Calculated properties

The (1 0 0) face of TiTa$_{2}$W$_{2}$Mo$_{4}$ in C2/m, monoclinic (film thickness 19.2 Å) was studied in r²SCAN+SOC, where its work function equals 4.28 eV.
Within HISS, a film, in (100) orientation, of PtZn$_{3}$ (≈8 Å thick, Pt → Pd substitution at the outermost Pt sites) (remark: doubtful) is found to have a work function of 4.49 eV.